The adsorbed product of the step O-Hf(NEtMe)3* + H → O-Hf(NEtMe)2(NMeCHMe)* + H2 (earlier: Hf(NEtMe)4 binds at O-H and loses NEtMe as HNEtMe) on (101) face of alpha-cristobalite SiO2 carrying 4.9 hydroxyls per square nanometre as single silanols (surface coverage 0.61 nm⁻²) was studied in r2SCAN on r2SCAN+rVV10 geometries (remark: the product may have lower forms), where its adsorbate-induced vacuum level shift relative to the adsorbate-free surface equals -0.43 eV.